First-principles data

r2SCAN meta-GGA predicts that tetragonal Lu₂NbVO₈ (I4̄, #82) has an average volume per atom of 12 Å³/atom.